{"compound": "V_O near the a-ZrO2/a-Al2O3 interface", "system": "0.9 Å into the amorphous Al2O3 from interface 1, at a site bonded to 2 Al + 1 Zr", "method": "HSE06", "remark": "one site in one model; a metastable level; includes a wider rearrangement of the stack; not converged with the cell's size; this method missed its lab check; includes rebonding", "vertical level above valence band of amorphous ZrO2 (charge +1 to 0) [eV]": 4.91, "relaxation energy after the vertical transition (charge +1 to 0) [eV]": 1.25, "vertical level above valence band of amorphous ZrO2 (charge 0 to +1) [eV]": 2.22, "relaxation energy after the vertical transition (charge 0 to +1) [eV]": 1.44, "mass-weighted displacement ΔQ between the charge states (+1/0) [amu^½ Å]": 4.5}